At the DFT-r2SCAN level, CsPd4Se2Cl4 (I-4m2) shows a density of 4.14 g/cm³, an energy above competing phases of 109 meV/atom, a cohesive energy of 3.23 eV/atom and a states at Fermi level of 0.30 per eV per atom.
According to DFT-r2SCAN, claudetite II (arsenic(III) oxide) (P2_1/c, no. 14) (NSP calculation) has a density of 4.03 g/cm³ and a cohesive energy of 4.12 eV/atom. In the lab, As2O3 (monoclinic (claudetite II), P21/c) shows a density of 4020 kg/m³. In the lab, As2O3 (claudetite, P21/c) shows a cohesive energy of 4.1007 eV per atom (0 K).
According to DFT-r2SCAN, LiMgOF (P4/nmm, no. 129) has a density of 3.14 g/cm³, an energy above competing phases of 18 meV/atom and a cohesive energy of 4.81 eV/atom.
At the DFT-r2SCAN level, NiAs-type MgSe (P63/mmc) shows a density of 4.17 g/cm³, an energy above competing phases of 24 meV/atom and a cohesive energy of 3.57 eV/atom. In experiments on MgSe (cubic), the density is 4.2 g/cm³. In experiments on MgSe (phase not stated), the cohesive energy is 662 kJ/mol, or 3.43 eV per atom (heats of formation).
According to DFT-r2SCAN, SrY2Rh9 (R-3m, no. 166) has a density of 9.46 g/cm³, an energy above competing phases of -1 meV/atom, a cohesive energy of 5.37 eV/atom and a states at Fermi level of 0.97 per eV per atom.
According to DFT-r2SCAN, ScOs4Si2 (P4_2/mnm, no. 136) has a density of 13.56 g/cm³, a cohesive energy of 6.96 eV/atom and a states at Fermi level of 0.52 per eV per atom.
According to DFT-r2SCAN, Lu7AgGe4O20 (P1, no. 1) has a density of 7.55 g/cm³, an energy above competing phases of 63 meV/atom and a cohesive energy of 6.10 eV/atom.
At the r²SCAN+rVV10 level, RbInSb (C2/m, no. 12) shows a density of 5.09 g/cm³ and a cohesive energy of 2.59 eV/atom.
According to r²SCAN+rVV10, Ga7As3O18 (P-1, no. 2) has a density of 6.20 g/cm³ and a cohesive energy of 4.73 eV/atom.
At the r²SCAN+rVV10 level, Mo7Tc2Sn (P4/nmm, no. 129) shows a density of 10.10 g/cm³, an energy above competing phases of 37 meV/atom, a cohesive energy of 5.85 eV/atom and a states at Fermi level of 0.62 per eV per atom.
At the DFT-r2SCAN level, NaMnZnIn14As16 (C2, no. 5) shows a density of 5.42 g/cm³, an energy above competing phases of 47 meV/atom, a cohesive energy of 2.94 eV/atom and a states at Fermi level of 0.11 per eV per atom.
At the DFT-r2SCAN level, TaNbO5 (Pnma) shows a density of 6.04 g/cm³, an energy above competing phases of 17 meV/atom and a cohesive energy of 7.06 eV/atom.
According to DFT-r2SCAN, Ba4NiO5 (Immm, no. 71) has a density of 6.21 g/cm³, an energy above competing phases of 22 meV/atom and a cohesive energy of 5.16 eV/atom.
According to DFT-r2SCAN, Sn(PO4)F·H2O (P21/c) has a density of 3.53 g/cm³ and a cohesive energy of 4.53 eV/atom.
At the DFT-r2SCAN level, BaCoN (P4/mmm) shows a density of 5.87 g/cm³, an energy above competing phases of 23 meV/atom, a cohesive energy of 4.38 eV/atom and a states at Fermi level of 0.24 per eV per atom.
At the r²SCAN+rVV10 level, LaTi3Bi4 (Fmmm) shows a density of 9.56 g/cm³, an energy above competing phases of -38 meV/atom, a cohesive energy of 4.21 eV/atom and a states at Fermi level of 0.44 per eV per atom.
At the r²SCAN+rVV10 level, phosphorus sesquisulfide (Pnma, no. 62) shows a density of 2.15 g/cm³, an energy above competing phases of 4 meV/atom and a cohesive energy of 3.50 eV/atom. Measurements on P4S3 (phase not stated) find a density of 2.03 g/cm³ (290 K, orthorhombic).
At the DFT-PBEsol level, YZrNi2 (Amm2) shows a density of 7.03 g/cm³, an energy above competing phases of 46 meV/atom and a states at Fermi level of 0.77 per eV per atom.
At the DFT-r2SCAN level, Sr2CaO3 (P-3m1, no. 164) shows a density of 4.56 g/cm³, an energy above competing phases of 25 meV/atom and a cohesive energy of 5.39 eV/atom.
According to DFT-r2SCAN, Ir2CuB (Cmcm, no. 63) has a density of 16.14 g/cm³, an energy above competing phases of 25 meV/atom, a cohesive energy of 6.20 eV/atom and a states at Fermi level of 0.61 per eV per atom.
According to DFT-r2SCAN, MgGa2SiP4 (I-42m, no. 121) has a density of 3.18 g/cm³, an energy above competing phases of 18 meV/atom and a cohesive energy of 3.71 eV/atom.
According to DFT-r2SCAN, AuHf30C15PBr29 (Cm, no. 8) has a density of 8.28 g/cm³, an energy above competing phases of 38 meV/atom, a cohesive energy of 5.93 eV/atom and a states at Fermi level of 0.11 per eV per atom.
At the DFT-r2SCAN level, Hf5Re3Hg3 (P4/mmm) shows a density of 16.03 g/cm³, an energy above competing phases of 31 meV/atom, a cohesive energy of 5.36 eV/atom and a states at Fermi level of 0.54 per eV per atom.
According to r²SCAN+rVV10, IrAsTe (P2_13, no. 198) has a density of 11.09 g/cm³, an energy above competing phases of -65 meV/atom and a cohesive energy of 4.90 eV/atom. Experiment gives IrAsTe (pyrite-type derivative) a density of 11.19 g/cm³ (298 K, X-ray density).
At the DFT-r2SCAN level, AlTiNbO6 (I4) shows a density of 3.81 g/cm³, an energy above competing phases of 111 meV/atom and a cohesive energy of 6.59 eV/atom.
According to r²SCAN+rVV10, La4GaTe3 (P2/c, no. 13) has a density of 6.26 g/cm³, an energy above competing phases of 10 meV/atom, a cohesive energy of 5.01 eV/atom and a states at Fermi level of 0.38 per eV per atom.
According to DFT-r2SCAN, V2Mo2O7 (P-1, no. 2) has a density of 5.85 g/cm³, an energy above competing phases of 34 meV/atom, a cohesive energy of 6.00 eV/atom and a states at Fermi level of 0.10 per eV per atom.
At the DFT-r2SCAN level, hafnia (Pnma, no. 62) shows a density of 8.29 g/cm³ and a cohesive energy of 7.68 eV/atom. Experimentally, HfO2 (monoclinic, P21/c) has a cohesive energy of 7.81 eV per atom (atomization enthalpy at 298 K, thermochemical cycle). Experimentally, HfO2 (tetragonal, P42/nmc) has a density of 10010 kg/m³.
At the DFT-r2SCAN level, ScMgGe2 (Cmcm, no. 63) shows a density of 4.56 g/cm³, an energy above competing phases of 189 meV/atom, a cohesive energy of 3.76 eV/atom and a states at Fermi level of 0.34 per eV per atom.
At the DFT-r2SCAN level, ZnSiTeO6 (P312, no. 149) shows a density of 5.71 g/cm³, an energy above competing phases of 65 meV/atom and a cohesive energy of 4.61 eV/atom.
According to DFT-r2SCAN, Zn5BeCl4 (I-4, no. 82) has a density of 3.88 g/cm³, a cohesive energy of 2.16 eV/atom and a states at Fermi level of 0.129 per eV per atom.
According to DFT-r2SCAN, Ra2ZrTaO6 (P6_3/mmc, no. 194) has a density of 8.99 g/cm³, an energy above competing phases of 34 meV/atom and a cohesive energy of 6.63 eV/atom.